## KBiO₂ [Cm, no. 8]
HSE06 results
calculated band gap Eg: 2.01 eV

## Bi₂InPSe₃ [R3m, no. 160]
HSE06 results
calculated band gap Eg: 1.14 eV

## Cs₃Pt₂Ge₂Br [Cmcm, no. 63]
r²SCAN results
calculated band gap Eg: 0.00 eV

## Cd₂SnSe₄ [I4̄, no. 82]
HSE06 results
calculated band gap Eg: 1.71 eV